When ScVO2(TeO3)2 (space group P21/c) is calculated with perturbation theory (r²SCAN), the high-frequency dielectric constant ε_∞ used in the AMSET calculation is 3.9.
We ran vdW-DF3-opt2 on Sb2SiTe4 (space group R-3m) and found that its mass density is 6.15 g/cm³, its decomposition energy (negative if stable) is 69 meV/atom and its DOS(E_F) is 0.00 per eV per atom.
We ran r2SCAN meta-GGA on ordered MgTe0.75Se0.25 (space group P-4m2) (gap: G0W0, wavelength: 589, thickness: 10000) and found that its theoretical Kane energy at the minimum direct band gap is 3.97 eV.
When GaAlN2 (space group Pna21) is calculated with r²SCAN+rVV10, the shear modulus is 122 GPa and the E-modulus is 306 GPa.
We ran r²SCAN+rVV10 on Zr4GeTe5 (space group R-3m) and found that its theoretical bandgap is 0.0 eV.
When the (100) Hg2Tl5Te5 surface (space group C2/m) is calculated with r²SCAN+rVV10, the specific surface energy is 0.3 J/m2.
We ran isotropic Eliashberg theory in r²SCAN on silver subfluoride (Ag2F) (space group P-3m1) and found that its r2SCAN superconducting transition temperature from isotropic Eliashberg theory including any spin-orbit correction is 0.0 K.
When ZnSc2N (space group Cmcm) is calculated with r2SCAN meta-GGA, the a* − b* is 1.4.